With HSE06 on r2SCAN+rVV10 geometries, we obtain for layered hexagonal AlN alloyed with B (4.17% of the cation sublattice), flat layers imposed (clamped to the wurtzite phase's (0001) plane at 0% biaxial strain, one quasi-random Al46B2N48 cell) (remark: this method missed its lab check) a calculated bandgap (counting any defect levels) of 4.82 eV.